Computed values

Within PET-OMat-S (machine-learned potential), a copper atom occupying a nickel lattice site (CuNi) (6-fold site) in ordered Ba$_{0.5}$Ca$_{0.5}$Ni$_{2}$Ge in P-6m2, No. 187 (1/16 substitution) is found to have a substitution energy of 0.3 eV.
An iron atom occupying a silicon lattice site (FeSi) (9-fold site) in Pt$_{2}$Si in P31m, No. 157 (1/9 substitution) was studied in LDA (remark: doubtful: it includes the strain energy of another functional's geometry), where its substitution energy equals 2.6 eV.
Ti substituting for V in VWRh6 in P-6m2 (1 in 6) was studied in PBEsol, where its substitution energy equals -1.0 eV.
Within r²SCAN+rVV10, an iodine atom occupying a tellurium lattice site (ITe) in ordered W$_{0.75}$Mo$_{0.25}$Se$_{1.5}$Te$_{0.5}$ in Cm, No. 8 (1/4 substitution) is found to have a substitution energy of 0.9 eV.
A vanadium atom occupying a hafnium lattice site in Hf$_{2}$IrNi$_{3}$Si$_{4}$ in P-4m2, No. 115 (1/8 substitution) was studied in PBEsol, where its substitution energy equals 2.2 eV.
A cadmium atom occupying a gold lattice site (CdAu) in AuAg$_{2}$ in Immm, No. 71 (1/9 substitution) was studied in PBEsol (remark: doubtful), where its substitution energy equals 0.0 eV.
Within PBEsol, Fe substituting for W in tetragonal WO3 in P4/ncc (1 in 8) (remark: doubtful: the cell isn't fully relaxed) is found to have a substitution energy of 7.4 eV.
Within LDA, Hg substituting for Ga (site 3 of 5) in In3Ga5TeSe7 in P3m1 (1 in 15) (remark: doubtful: it includes the strain energy of another functional's geometry) is found to have a substitution energy of 0.8 eV.